First-principles data

ordered Fe$_{3}$Al$_{0.75}$Ga$_{0.25}$ in Imm2 | GGA-PBEsol | formation energy -0.16 eV per atom
ordered GaP$_{0.2}$As$_{0.4}$Sb$_{0.4}$ in I$\bar{4}$m2 | SOGGA (remark: doubtful: it includes the strain energy of another functional's geometry) | formation energy -0.17 eV per atom
Co3Si in Pmmn | GGA-PBEsol | formation energy -0.34 eV per atom
Y$_{2}$OS$_{2}$ in P2$_{1}$/c | LDA (remark: doubtful: it includes the strain energy of another functional's geometry) | formation energy -2.92 eV per atom
Ti$_{3}$PtO in I4/mcm | HSE | formation energy -1.59 eV per atom
CrPtNi$_{3}$ in C2/m | GGA-PBEsol | formation energy -0.07 eV per atom
Sr$_{2}$CaCu$_{3}$O$_{6}$ in C2/m | r²SCAN | formation energy -1.94 eV per atom
VW$_{3}$O$_{8}$ in Immm | GGA-PBEsol | formation energy -2.13 eV per atom
Ni2PtAgCu4 in Pmm2 | LDA (remark: doubtful: it includes the strain energy of another functional's geometry) | formation energy 0.03 eV per atom
V$_{3}$Cr$_{2}$W$_{3}$ in Fmmm | mBEEF (remark: doubtful: it includes the strain energy of another functional's geometry) | formation energy 0.02 eV per atom
CaFePN in P4/nmm | vdW-DF-cx (remark: doubtful: it includes the strain energy of another functional's geometry) | formation energy -1.19 eV per atom
BaMg$_{2}$Au in Cmcm | LDA (remark: doubtful: it includes the strain energy of another functional's geometry) | formation energy -0.47 eV per atom
ordered Sn$_{0.8}$Ge$_{0.2}$Te in R$\bar{3}$m | HSE (remark: doubtful: it includes the strain energy of another functional's geometry) | formation energy -0.21 eV per atom
ScClI$_{2}$ in C2/m | BEEF-vdW (remark: doubtful: it includes the strain energy of another functional's geometry) | formation energy -1.73 eV per atom
Ni3GeSe4 in I-42m | r²SCAN | formation energy -0.24 eV per atom
LaLuRh5B4 in Fmm2 | r²SCAN | formation energy -0.75 eV per atom